DFT results

Formula & Symmetry & System & Method & Remark & Migration barrier along the c axis relative to the lowest metastable state on the path [eV] & Transition-state energy for migration along the c axis, referenced to the unreconstructed defect [eV] \\
\hline
Al₃Ti & I4/mmm & Ti self-interstitial, D022 structure & DFT-PBEsol & the same calculation in r2SCAN missed its lab check on diffusion in compounds; its lowest form is Ti on Al's site plus Al interstitial & 1.83 & 0.86 \\